Q: What does HSE06 give for the (010) BaY2Si2O7F2 surface (P-1) (F termination above O, from the bulk band edges)?
A: The ionization energy is 7.35 eV.

Q: What does r²SCAN with HSE06 band edges give for the Te_i defect in Zn3TeS2 (Cc) (in the growth that favours it most)?
A: The defect formation energy at mid-gap is 3.22 eV.

Task: estimate the r²SCAN+U result for the (010) surface of MnGeO3 (C2/c) (ending in 2 O over Mn, from the bulk band edges).
Answer: electron affinity χ 4.04 eV

Task: estimate the r²SCAN+rVV10 with HSE06 band edges result for a vanadium-for-Mg substitution in Mg3HgSe4 (Pmn21) (site 4b at 0.25 0.33 0.5).
Answer: number of unpaired electrons in the +2 charge state 1, number of unpaired electrons in the +1 charge state 2 and number of unpaired electrons in the 0 charge state 3